InPu$_{2}$Rh$_{2}$(100) surface (space group P4/mbm), d$_{slab}$ = 11.1 Å
functional: PBEsol
net moment: 2.02 μB per atom

Mn$_{2}$S$_{6}$Ti (space group C2/m)
functional: LDA
net moment: 0.62 μB per atom